V3AuC2 (P-3m1), no spin / r2SCAN / calculated energy gap: 0.0 eV
(0001) Cu21IrMg14Rh6 surface (R-3) / r2SCAN (remark: on the Mg side of (0001), C next to Ir and Mg, H to Ir) / dissociative chemisorption energy of CH4 with fragments on neighbouring sites at the r²SCAN level: -0.27 eV
(0001) InTe2Y surface (R-3m) / r²SCAN+rVV10 / surface energy: 0.3 J m⁻²
nickel(II) telluride (NiTe) (P4/nmm), (001)-oriented surface, no spin / PBEsol / workfunction: 4.5 eV
Bi7O32TlV8 (P2) / DD-r²SCANH with spin-orbit coupling / calculated energy gap: 2.8 eV
(0001) Co3Ni surface (P6_3/mmc), slab: large / r2SCAN / ΔE_H* (r2SCAN): -0.60 eV / r²SCAN adsorption energy of OH: -0.71 eV / ΔE(H*) − ΔE(OH*) computed with r2SCAN: 0.11 eV
Ba4OSb2 (Pcca) / an optimally tuned hybrid with spin-orbit coupling / calculated energy gap: 1.2 eV
Ac4Be3O9 (I2_13) / r2SCAN / total magnetic moment per atom: 0.0 μB per atom
(101) Ru2TaZr surface (P4/mmm) / r2SCAN / surface energy: 2.2 J m⁻²
Sr2La4Ni7Ru5 (C2/m) / r2SCAN / total magnetic moment per atom: 0.0 μB per atom
As7Cu23PoS32Zn (Cm) / r²SCANh / ρ: 4.62 g/cc / E_hull (compound itself excluded from the hull): 21 meV/atom
ReSi4V (Cmmm) / r2SCAN / total magnetic moment per atom: 0.0 μB per atom
InSe3Ta (Pnma), elements: metals / r2SCAN / E_form of the lowest-energy stoichiometric antisite pair: 1.46 eV
Ca3F2N2Sr (R-3m) / DD-RSH-CAM / calculated Eg (DD-RSH-CAM): 3.75 eV
Al2Mg13O16 (R-3m) / r2SCAN / ρ: 3.57 g/cc / E_hull (compound itself excluded from the hull): 28 meV/atom / cohesive energy (E_coh): 5.42 eV per atom
CsO16Sc3Ta2W2 (P2/c) / r2SCAN / G: 48 GPa / Young's modulus of elasticity: 127 GPa
(21-1) OTi5 surface (C2/c) / r2SCAN / workfunction: 3.5 eV
Ag2N9Ti8 (P-3m1) / r2SCAN / total magnetic moment per atom: 0.0 μB per atom
YHf2Re6 (I41/amd), (100) surface / r2SCAN / workfunction: 3.9 eV
Br2P3Zn (I-42d) / r2SCAN / E_f: -0.4 eV per atom
(10-1) AlCoO3 surface (C2/m), no spin / r2SCAN / surface energy: 1.9 J m⁻²
(100) Mg3Ni2 surface (P4_2/mnm), no spin / r2SCAN / surface energy: 1.3 J m⁻²
Al5Ga4Sb9 (C2) / r²SCAN+rVV10 / calculated minimum direct energy gap: 1.36 eV
Mg2Sc3S5 (I4/mmm), face: (0 0 1) / r²SCAN+rVV10 / area-weighted mean surface energy from the Wulff construction: 0.73 J m⁻² / proportion of the equilibrium particle surface occupied by the dominant facet type: 57 % / Wulff shape flatness: 1.19 / elongation of the Wulff shape: 1 / degree of sphericity of the equilibrium crystal habit: 0.82 / nanoparticle formation energy (size 5 nm): -1.838 eV per atom